RPBE on rescaled rev-vdW-DF2 geometries run on CoSi₂(111) slab with one B atom substituted at the Co site 3.8 Å below its Si-terminated surface (remark: the same calculation in rev-vdW-DF2 missed its lab check on pure metals; the thin clean slab is slightly more stable with its upper planes slid) finished: substitution energy of B for Co (B referenced to gas-phase BH₃ minus 3/2 H₂, Co to ferromagnetic bulk Co) = 0.80 eV